DFT results

a shorted capacitor of wurtzite Zn0.67Mg0.33O (0001) between V-ended VN(111) electrodes, 8 cation planes thick, ordered alloy with zigzag chains of the rarer cation, rock-salt VN strained to fit the film, single domain | r2SCAN+rVV10 (remark: this method missed its lab check; an electrode reconstructed; an interface reacted; carriers spilled into the film in r2SCAN+rVV10, so barriers and fields reflect a pinned band edge, not the interface; includes any change in the interface's bonding) | change in electron Schottky barrier height on polarization reversal (P away from minus toward the electrode) -1.80 eV | effective screening length of the metal–ferroelectric interface -0.088 angstrom
wurtzite-phase Al0.67Sc0.33N(0001) layer between two molybdenum (110) contacts held at the same potential, 8 cation planes thick, ordered alloy with zigzag chains of the rarer cation, bcc Mo strained to fit the film, abrupt single-domain model, with 1/3 H added for each outermost cation at its top interface, at the bottom electrode | TASK on r2SCAN+rVV10 geometries (remark: the same calculation in r2SCAN+rVV10 missed its lab check; includes any change in the interface's bonding) | change in electron Schottky barrier height on polarization reversal (P away from minus toward the electrode) -0.35 eV
shorted FeCAP made of (001)-oriented Pca21 ZrO2 and (111)-oriented, titanium-terminated TiN electrodes, 8 cation planes thick, rock-salt TiN strained to fit the film, abrupt single-domain model, polarization counted from cubic fluorite, with 1/2 H added for each outermost cation at its top interface, at the top electrode | spin-polarized r2SCAN+rVV10 on geometries relaxed without spin (remark: the same calculation in r2SCAN+rVV10 missed its lab check; a band edge is near the Fermi level in r2SCAN+rVV10, so carriers may spill into the film; electrons in the film probably pin an interface's barrier; includes any change in the interface's bonding) | change in electron Schottky barrier height on polarization reversal (P away from minus toward the electrode) 0.05 eV
short-circuited W(110)/Hf0.5Zr0.5O2(001)/W(110) capacitor with a polar Pca2_1 film, 8-cation-plane ordered alloy film, ε_biaxial = +2%, W (bcc) strained to match, abrupt contacts, single-domain state, P vs. cubic fluorite | PBEsol on r2SCAN+rVV10 geometries (remark: the same calculation in r2SCAN+rVV10 missed its lab check; includes any change in the interface's bonding) | change in electron Schottky barrier height on polarization reversal (P away from minus toward the electrode) -0.60 eV
short-circuited Mo(110)/ZrO2(001)/Mo(110) capacitor with a polar Pca2_1 film, 8 cation planes thick, bcc Mo strained to fit the film, abrupt single-domain model, polarization counted from cubic fluorite, with 1/2 O removed and 1/2 F added for each outermost cation at its top interface, at the top electrode | LDA on r2SCAN+rVV10 geometries (remark: the same calculation in r2SCAN+rVV10 missed its lab check; includes any change in the interface's bonding) | change in electron Schottky barrier height on polarization reversal (P away from minus toward the electrode) -0.19 eV
shorted ZrO2-based FeCAP (Pca21 phase, (001) orientation) with NiSi2(001) electrodes terminated by silicon, monodomain ferroelectric 8 cation layers thick, NiSi2 (CaF2 structure) constrained to its in-plane lattice, abrupt interfaces, polarization with respect to Fm-3m fluorite | LDA on r2SCAN+rVV10 geometries (remark: the same calculation in r2SCAN+rVV10 missed its lab check; the electrode is strained by up to 5.8%; an electrode reconstructed; includes any change in the interface's bonding) | change in electron Schottky barrier height on polarization reversal (P away from minus toward the electrode) -0.04 eV
short-circuited Ir/o-Hf0.5Zr0.5O2/Ir heterostructure (polar Pca2_1 phase, all layers (111)-oriented), 6 cation planes thick, ordered alloy, fcc Ir strained to fit the film, abrupt single-domain model, polarization counted from cubic fluorite, with 1/2 N added for each outermost cation at its top interface, at the top electrode | PBEsol on r2SCAN+rVV10 geometries (remark: the same calculation in r2SCAN+rVV10 missed its lab check; includes any change in the interface's bonding) | change in electron Schottky barrier height on polarization reversal (P away from minus toward the electrode) 0.48 eV
shorted FeCAP made of (001)-oriented Pca21 Hf0.5Zr0.5O2 and (111)-oriented, titanium-terminated TiN electrodes, 8 cation planes thick, ordered alloy, rock-salt TiN strained to fit the film, single domain, polarization counted from cubic fluorite, with Si in place of all the outermost cations at its top interface, at the bottom electrode | RPBE on r2SCAN+rVV10 geometries (remark: the same calculation in r2SCAN+rVV10 missed its lab check; an interface reacted; includes any change in the interface's bonding) | change in electron Schottky barrier height on polarization reversal (P away from minus toward the electrode) 0.48 eV